Simulation summary

r²SCAN predicts that Ga (R-3m) (at 1 GPa) has an electronic density of states near the Fermi level (within about 0.4 eV) of 0.216 states/eV per atom. BEEF-vdW gives Ca2Cd2SiGe (Imma) (remark: doubtful) an electronic density of states near the Fermi level (within about 0.4 eV) of 0.227 states/eV per atom.